Calculated properties

RuAl (space group Pm-3m), brittle cleavage along a (110) sheet of Si solutes occupying Ru lattice sites, 1.99 Si per nm² or 1 per 4 primitive cells of the plane, neutral cell, cut between atomic planes 2.11 Å apart, with Ru and Al outermost on both sides; r2SCAN+rVV10 on r2SCAN geometries (remark: not checked against measurements; r2SCAN probably overstates the clean faces' magnetism); change in work of separation per Si solute atom vs. the undoped crystal, without surface relaxation -1.18 eV; peak cohesive stress in unrelaxed cleavage, approximated by the stress at r2SCAN's peak-stress opening 34.1 GPa; estimated change in peak cohesive stress (σ_max − σ_max,pure)/σ_max,pure at the r2SCAN peak-traction opening -6.8 %